Q: What does r²SCAN give for N on O's site next to Y on La's site in hexagonal La2O3 (space group P-3m1) (charge -1, on the O site with 6 La at 2.73 Å) (remark: such values missed their lab check, which had only other elements)?
A: The average initial-state La 3d core-level shift (CLS, binding-energy scale) from pristine bulk for 2 atoms in the shell 3.0 Å from the defect center, lower in value of the shell's 2 environments is -0.38 eV, the initial-state La 3d core-level binding energy shift relative to the pristine crystal, averaged over 2 atoms at 3.0 Å from the defect center (higher value of 2 inequivalent site types at that distance) is -0.27 eV, the initial-state La 3d core-level binding energy shift relative to the pristine crystal for an atom 4.1 Å from the defect center is -0.20 eV and the initial-state La 3d core-level binding energy shift relative to the pristine crystal for an atom 4.3 Å from the defect center is -0.18 eV.